DFT results

* WSSe bilayer sliding from AbA BcB to AbA CaC stacking, lower layer S-W-Se and upper layer Se-W-S from the bottom, at -2% biaxial strain, sites lettered from the bottom, anions in capitals: LDA (remark: the same calculation in r2SCAN+rVV10 missed its lab check) domain wall (DW) width (shear type, Frenkel-Kontorova estimate) 4.56 nm